[DFT-r2SCAN] Ti3Ni (space group Cmcm): real part ε_1 of the complex permittivity for 633 nm light = -1.5, imaginary permittivity ε″ at 633 nm = 21
[DFT-r2SCAN] Ni8Pd2Cu (space group P-1): nickel 3d density of states at the Fermi energy per eV per nickel atom = 1.17, palladium 4d density of states at the Fermi energy per eV per palladium atom = 0.50, copper 3d density of states at the Fermi energy per eV per copper atom = 0.28
[DFT-r2SCAN] SrCdGa3 (space group I-4m2): imaginary part of the interband dielectric function at 3 eV = 17, imaginary part of the interband dielectric function at 5 eV = 4.9
[DFT-r2SCAN] Hf2RhCu (space group P4/mmm): hafnium 5d density of states at the Fermi energy per eV per hafnium atom = 1.20, rhodium 4d density of states at the Fermi energy per eV per rhodium atom = 0.66, copper 3d density of states at the Fermi energy per eV per copper atom = 0.27
[DFT-r2SCAN] SrCu6Sn6 (space group Immm), 119Sn Mössbauer spectrum: average isomer shift relative to CaSnO3 or SnO2 = 2.22 mm/s
[DFT-r2SCAN] Na2CoS2 (space group Ibam): ⟨q_Bader⟩(Na) = 0.86 e, ⟨q_Bader⟩(Co) = 0.80 e, ⟨q_Bader⟩(S) = -1.26 e
[r²SCAN+SOC] LaHfFe10 (space group Pmmm): magnetocrystalline anisotropy coefficient = 1.41 MJ/m³, magnetic anisotropy energy (MAE) = 0.15 meV per magnetic atom, magnetocrystalline anisotropy field μ₀H_A = 2.3 T, magnetic hardness parameter = 0.85, upper limit of the energy product = 488 kJ/m³, spin-only saturation magnetization μ₀M_s = 1.57 T
[DFT-r2SCAN] Pd4PtSn10 (space group R-3m): g(E_F) = 0.32 per eV per atom
[r²SCAN+rVV10] Rb3La3PaSe8 (space group R-3m): principal EFG component V_zz at the Rb site = -3.88 ×10²¹ V/m², asymmetry parameter of the electric field gradient at Rb = 0.19, magnitude of e²qQ/h at the Rb site = 12.5 MHz, Rb NQR frequency ν_NQR (highest line) = 6.29 MHz, principal EFG component V_zz at the La site = 5.73 ×10²¹ V/m², asymmetry parameter of the electric field gradient at La = 0.23
[r²SCAN+rVV10] CsScP2Se3S4 (space group C2): computed direct band gap = 1.96 eV
[DFT-r2SCAN] Nb6V3Ni3C2 (space group Imm2): avg. Bader vol. (Nb) = 14.7 Å³, avg. Bader vol. (V) = 12.2 Å³, avg. Bader vol. (Ni) = 14.8 Å³, avg. Bader vol. (C) = 11.1 Å³
[DFT-r2SCAN] Fe2NiB (space group Pnma): unscreened plasma frequency = 2.86 eV, Fermi velocity v_F (rms) = 2.51 ×10⁵ m/s, product of resistivity and mean free path = 18.5 ×10⁻¹⁶ Ω m², minimum plasma frequency = 2.63 eV, ω_p,max = 3.04 eV, ρλ product along the best axis = 17.2 ×10⁻¹⁶ Ω m²